Computed values

Task: estimate the PBEsol result for LaNaOTe [#129] (remark: without LO-TO splitting).
Answer: highest Γ-point phonon frequency 421 cm⁻¹

Task: estimate the MS2 result for GaAlTe2 [Pnma] (remark: doubtful: it includes the strain energy of another functional's geometry).
Answer: heat of formation -0.31 eV/atom